## ZnSnO2 (No. 99)
rVV10 results
calculated VBM–CBM gap: 1.43 eV

## Pb2ZrHfO6 (No. 160)
WC results
calculated VBM–CBM gap: 2.97 eV

## InGaBi2 (No. 160), biaxial ε∥ = -1.6%, (0001) plane
DFT-LDA results
calculated VBM–CBM gap: 0.00 eV

## InGaO3 (No. 62)
GGA-PBEsol results
calculated VBM–CBM gap: 1.74 eV
experiment: InGaO3 (β-Ga2O3 type, C2/m): band gap = 3.3 eV (approximate)

## Bi2Te2Se (No. 166), biaxial ε∥ = -3%, (0001) plane
PBE+D3(BJ) results
calculated VBM–CBM gap: 0.29 eV
experiment: unstrained Bi2Te2Se (R-3m): band gap = 0.3 eV

## Sb2Se3, sheet
HSE06@PBE results
remark: doubtful: the step to a band edge, which was taken from another method's bands, may not hold here
calculated VBM–CBM gap: 1.22 eV

## ZrWS2 (Pmm2), -3% uniaxial strain along [010]
GGA-PBE results
calculated VBM–CBM gap: 0.00 eV

## monoclinic disodium carbonate, (010) biaxial strain, ε∥ = +3%, ε⊥ = 0
HSE06@PBE results
calculated VBM–CBM gap: 5.36 eV

## In2GaSb3 (Imm2)
GGA-PBE results
calculated VBM–CBM gap: 0.00 eV

## InB2N3 (Cmcm)
HSE06@PBE results
calculated VBM–CBM gap: 2.04 eV

## Pb2TiTaO6 (P4/mmm)
HSE06 hybrid DFT results
calculated VBM–CBM gap: 0.00 eV

## InGaSb2 (No. 156), -4.5% strain along the [0001] axis, no transverse cell relaxation
PW91 results
calculated VBM–CBM gap: 0.00 eV
experiment: unstrained Ga0.5In0.5Sb (alloy, F-43m): band gap = 0.34 eV